First-principles data

| Compound | System | Theory | Remark | Mean energy of the minority-spin Ce f level in the conduction band (above the valence band edge) [eV] | Bottom of the minority-spin Ce f level in the conduction band (above the valence band edge) [eV] | Top of the minority-spin Ce f level in the conduction band (above the valence band edge) [eV] | Filling of the minority-spin Ce f level in the conduction band [%] | Share on Ce of the minority-spin Ce f level in the conduction band [%] |
|---|---|---|---|---|---|---|---|---|
| MgZnO<sub>2</sub> (Pmc21) with Ce replacing 6.25% of the Zn atoms, i.e. 1.3×10²¹ Ce atoms per cm³ | long-range-ordered alloy, regularly spaced neutral dopants, constrained to the pristine r2SCAN cell, no SO coupling | r2SCAN | not checked against measurements; dopant states pin the Fermi level, so the carrier count is an estimate | 5.38 | 4.64 | 6.30 | 0.0 | 81 |